Calculated properties

| Formula | Space group | Case | Method | Remark | Result |
|---|---|---|---|---|---|
| GaAs | - | nickel interstitial, charge 0, atom: Ga with 1 Ni at 2.42 Å and 4 As at 2.44 to 2.52 Å, 2.4 Å from the defect | PBEsol ΔSCF on r²SCAN geometries | such values missed their lab check, which had only other elements; one k-point can split like atoms by about 0.3 eV | E$_{B}$(Ga 2p) − E$_{B}$(Ga 2p, perfect crystal) -0.12 eV |
| ZnTe | F-43m | Ir on Zn's site, in the growth that favours it most, with chemical potentials relative to the elements of 0 eV for Ir and -0.56 eV for Zn | r²SCAN+rVV10 with HSE06 band edges | the defect may not keep this charge in a larger cell; not checked against measurements | defect formation energy ΔH$_{D}$,q (q = -3, E$_{F}$ = E$_{V}$) 8.95 eV |
| single Cd atom on freestanding GaSe monolayer with one Se vacancy in the top Se layer | - | - | r²SCAN+rVV10 | this method missed its lab check; a lower state that displaces an atom of the sheet isn't counted | E$_{b}$ at the lowest-energy site, relative to the free atom (positive = bound) 0.32 eV; most favourable site energy per Cd atom relative to bulk Cd 1.00 eV; energy at the most stable site relative to an adatom on the pristine sheet -0.16 eV |
| AlF$_{3}$ | - | F PKA, α-AlF$_{3}$, 2 Al neighbours, 176-atom supercell at 0 K, PKA direction [0.86 0.14 -1 0.32], 29° from the closest bond direction, impact parameter 0.9 Å with the Al atom 1.6 Å ahead, single trajectory at E$_{PKA}$ = 29.7 eV | PBEsol on r²SCAN geometries | not checked against measurements | max. PE over trajectory frames (perfect lattice taken as zero) 18.44 eV |
| Re4 cluster adsorbed on the clean ($\bar{1}$11) surface of monoclinic HfO$_{2}$ | - | no chemical reaction with the support | HSE06+D3(BJ)//r²SCAN+rVV10 | the same calculation in r2SCAN+rVV10 missed its lab check; rests on an intact structure that is metastable against reacting with the surface | energy of the heaped or upright form relative to the flat-lying form 0.82 eV |
| hydroxylated α-Al2O3(0001), with 15.3 bridging OH per nm² | - | loss peak (mostly the O-H stretch of OH bonded to two Al; the lower in wavenumber of 2 such) in the infrared difference spectrum (after less before, reacting groups only, field normal to the surface, 20 cm-1 line width) of the step O-H* + SiPh(OMe)3 → O-SiPh(OMe)2* + MeOH, 1.4 nm² cell | r²SCAN+rVV10 | not checked against measurements; the product may have lower forms | loss of infrared intensity per cell, expressed as that of a single line of equal height 1.0 km/mol |
| hydroxylated rutile SnO$_{2}$(110) with terminal OH at 4.7 nm⁻² and bridging OH at 4.7 nm⁻² | - | reaction O-H* + InCp → O-In* + CpH (first ligand exchange), 1.29 nm² simulation cell | r²SCAN+rVV10 | sensitive to the slab's thickness | d(H–C) at the TS (bond formed) 1.39 angstrom; d(In–O) at the TS (bond formed) 2.26 angstrom; transition-state interatomic distance of the O–H bond broken in the reaction 1.22 angstrom; TS bond length r(In–C), shortest of 5 bonds broken in the reaction 2.84 angstrom; length of the longest of 5 scissile In–C bonds in the TS geometry 4.27 angstrom; lower bound on the size of the imaginary frequency along the reaction coordinate at the TS 1124 1/cm |
| interstitial O in amorphous In-Ga-Zn oxide (In:Ga:Zn = 1:3:6) | - | at a site where it rests at charge 0 as a peroxide ion, with O bonded to Zn at 1.96 Å, Zn at 1.98 Å, and O bonded to Zn at 2.01 Å, Zn at 2.07 Å, Fermi level at the conduction band minimum, against ½O2 | HSE06 (relaxed in HSE06) | a learned potential made the glass; not checked against measurements, and a related check on crystals missed; one site in one model | E^f (q = -1) -0.08 eV |
| clean GaN(10$\bar{1}$0) | - | C atom (bonded to 3 H and Al; one of 2 alike) of intact adsorbed AlMe2(OiPr), adsorbate coverage of 1.01 per nm² | PBEsol ΔSCF on r²SCAN+rVV10 geometries | not checked against measurements; at best metastable, as a reacted form is lower | C 1s XPS chemical shift vs. gas-phase DMAI (its C bonded to 3 H and Al) -1.82 eV |
| tetragonal Nb$_{4}$N$_{3}$ | I4/mmm, #139 | one B atom captured by the N monovacancy, energetically most favorable N site, B adjacent to 6 Nb | RPBE on rescaled r²SCAN geometries | not checked against measurements; includes the vacancy's move to another kind of site; a site further from the vacancy may bind it more | E$_{b}$ of interstitial B to the vacancy (no ZPE, E$_{b}$ > 0 for attraction) -0.05 eV; trapping energy of interstitial boron at the vacancy (positive if trapping is favourable, including r2SCAN zero-point energy) -0.06 eV |
| PtF$_{6}$/N$_{2}$H$_{4}$ process for Pt, PtF$_{6}$(g) + 3 N$_{2}$H$_{4}$(g) → Pt(s) + 3 NHNH(g) + 6 HF(g) | - | - | ωB97M(2) with measured sublimation enthalpies | the same calculation in ωB97M-V missed its lab check | reaction enthalpy at 298 K -7.33 eV |
| amorphous In-Ga-Zn-O (In:Ga:Zn = 3:1:1) | - | O atom (neighbours Zn at 1.95 Å (which has 4 O), In at 2.11 Å (5 O), In at 2.15 Å (6 O), In at 2.20 Å (6 O); 2.27 Å from the defect) at an O vacancy with one H 3.9 Å away (charge +1; as H on metal; the missing O was bonded to 1 In and 3 Zn; the metals nearest to the vacant site are Zn at 2.0 Å, Zn at 2.1 Å, Zn at 2.4 Å, In at 2.5 Å and In at 3.0 Å) | LAK on r²SCAN geometries | such values missed their lab check; a learned potential made the glass; the sign means little, as η is near 1 | ¹⁷O quadrupole coupling C_Q (eQV_zz/h) -1.96 MHz; asymmetry η$_{Q}$ of the quadrupole coupling tensor 0.92 |
| the reaction Nb(CH3)* → Nb* + CH3* on Si-terminated NbSi2(10-12) precovered with 9.8 Si per nm² | - | 1.53 nm² cell | harmonic transition-state theory on optB88-vdW//rev-vdW-DF2 | the same calculation in rev-vdW-DF2 missed its lab check on clean surfaces' barriers; the surface itself rearranges | log10 of the forward rate coefficient in s⁻¹ at 200 °C 4.9; log10 of the forward rate coefficient in s⁻¹ at 300 °C 6.0; log10 of the forward rate coefficient in s⁻¹ at 400 °C 6.8; log10 of the reverse rate constant in s⁻¹ at 300 °C, per site at unit coverages 1.2 |
| reaction Ru(PF3)2* → Ru(PF3)* + PF3* on Ru/Si-terminated CsCl-type RuSi(110) precovered with 6.2 P per nm² | - | periodic surface cell of 0.97 square nanometres | optB88-vdW//rev-vdW-DF2 | the same calculation in rev-vdW-DF2 missed its lab check on clean surfaces' barriers; the surface itself rearranges; the layer rearranges into a higher form than its reference, and a lower one may exist | intrinsic activation energy of the surface step, from the adsorbed reactant 1.16 eV; E$_{a}$,rev (from separately adsorbed products) 0.90 eV |
| gas-phase dissociation ScCp2(SiH3) → ScCp2 + SiH3 | - | - | PBE0-D3(BJ)//ωB97X-D3(BJ) | not checked against measurements | bond dissociation energy at 0 K 2.42 eV |
| IrO2 | P42/mnm | dissolved Ge, rich limits set by the pure elements or spontaneous vacancies, ignoring other compounds | RPBE on r²SCAN geometries | not checked against measurements | Q$_{int}$ (equilibrium, Ir-rich, from the most stable site) 6.30 eV; Q$_{int}$ (equilibrium, O-rich, from the most stable site) 8.13 eV |
| the reactant complex of the gas-phase ligand exchange TiH3Br + AlH3 → TiH4 + AlH2Br | - | singlet | PW6B95-D3(BJ)//ωB97X-D3(BJ) | not checked against measurements | ΔH_298 with respect to the isolated reactants -194.4 kJ mol⁻¹ |
| reaction Al(CH3CH(CH2)CH3)(Cp)* → Al(CH3CH(CH2)CH3)* + (Cp)* on Al/Cu-terminated η2-CuAl(001) (axes b < c < a) | - | - | r²SCAN+rVV10//rev-vdW-DF2 | this method puts whole depositions too far uphill | reaction energy for separately adsorbed reactants and products -0.21 eV |
| amorphous oxide of Ga and Zn in the atomic ratio 5:1 | - | O atom (bonded to 2 Ga and 1 Zn; 2.42 Å from the defect) at interstitial H (charge +1; as a hydroxyl; nearest metals Ga at 2.5 Å, Ga at 2.5 Å, Ga at 2.8 Å, Zn at 3.1 Å and Zn at 3.3 Å) | LAK on r²SCAN geometries | such values missed their lab check; a learned potential made the glass | ¹⁷O quadrupole coupling C_Q (eQV_zz/h) 5.43 MHz |
| gaseous GeHEt3 | - | name: triethylgermane | binary-encounter-Bethe (BEB) theory on G0W0 levels//ωB97X-D3(BJ) | not checked against measurements | electron-impact ionisation rate coefficient for Maxwellian electrons at kT = 2 eV 5e-16 m³/s; electron-impact ionisation rate coefficient for Maxwellian electrons at kT = 3 eV 4.4e-15 m³/s; electron-impact ionisation rate coefficient for Maxwellian electrons at kT = 5 eV 3e-14 m³/s; electron-impact ionisation rate coefficient for Maxwellian electrons at kT = 10 eV 1.6e-13 m³/s |
| amorphous oxide of In and Zn in the atomic ratio 1:1 | - | O atom (neighbours In at 2.03 Å (which has 5 O), In at 2.07 Å (6 O), In at 2.14 Å (6 O); 3.11 Å from the defect) at an O vacancy with one H 4.2 Å away (charge +1; as H on metal; the missing O was bonded to 3 In and 1 Zn; the metals nearest to the vacant site are In at 2.0 Å, In at 2.3 Å, In at 2.5 Å, Zn at 2.6 Å and Zn at 2.6 Å) | r²SCAN ΔSCF | not checked against measurements; a learned potential made the glass; without the cell's charged background, about 0.2 eV higher per unit of positive charge | O 1s BE shift vs. mean O BE of the defect-free film -0.30 eV |
| amorphous In-Ga-Zn-O (In:Ga:Zn = 5:1:6) | - | In atom (bonded to 6 O; 2.66 Å from the defect) at interstitial H (charge +1; as a hydroxyl; nearest metals In at 2.6 Å, In at 2.7 Å, In at 2.7 Å, Zn at 2.9 Å and Ga at 2.9 Å) | r2SCAN | not checked against measurements; a learned potential made the glass; includes a lasting rearrangement of the glass; without the cell's charged background, about 0.2 eV higher per unit of positive charge; with the core hole its sign may differ | initial-state ΔBE(In 1s) vs. the In mean in the defect-free film -0.03 eV; change in the atom's initial-state In 1s binding energy on introducing the defect 0.35 eV |
| amorphous oxide of In and Zn in the atomic ratio 1:5 | - | Zn atom (bonded to 4 O; 2.72 Å from the defect) at an O vacancy holding two H (charge 0; as two H on metals; the missing O was bonded to 2 In and 2 Zn; nearest metals Zn at 1.9 Å, In at 2.2 Å, In at 2.5 Å, Zn at 2.7 Å and Zn at 3.6 Å) | HSE06 on r²SCAN geometries | such values missed their lab check; a learned potential made the glass | ⁶⁷Zn C_Q -20.5 MHz |
| rutile TiO$_{2}$ | P4$_{2}$/mnm, #136 | ruthenium-for-titanium substitution, spin magnetic moments of 1 and 2 μB in charge states +3 and +2, respectively | HSE06 | depends on the cell's size | configuration coordinate displacement ΔQ for the +3/+2 transition 2.00 amu^½ Å; maximum atomic displacement between charge states +3 and +2 0.11 angstrom |